First-principles data

formula; theory; remark; r(C···H) of the scissile bond in the transition structure [Å]; absolute value of the transition-state imaginary frequency, frozen slab [cm^-1]; Q_ads^TS (Bader, net) [e]; zero-point energy correction to the forward activation energy [eV]
surface decomposition of CHC* to C2* + H* on the Si termination of TiSi2(111) in the C54 phase; rev-vdW-DF2; the surface itself rearranges; 1.53; 959; -2.44; -0.14